First-principles data

Within HSE06, a P-on-Si substitution (site 2 of 8) in SnGe₂Si₄ [C2, no. 5] (1 out of 16) is found to have a substitution energy of 0.54 eV.

Within LDA, B substituting for C (next to 3 Mo and 3 Ta) in Ta3MoC2 [P3m1] (1 in 8) is found to have an electronic DOS in a window of about ±0.4 eV centered on the Fermi energy of 0.343 states/eV per atom.

Within r2SCAN, the (110) surface of In2NAs [Pmc21] (16.9 Å film) is found to have an E_surf of 0.54 J/m^2.

Within r2SCAN, a Se-on-Br substitution in InSb₂O₄Br [P4/mmm, no. 123] (1 out of 4) (remark: doubtful: the moment doesn't fit the electron count, so bands are partly filled on this k-mesh) is found to have a calculated largest eigenvalue gap in the neighborhood of the Fermi level of 0.757 eV and a calculated energy separation between the highest filled and lowest empty states of 0.000 eV.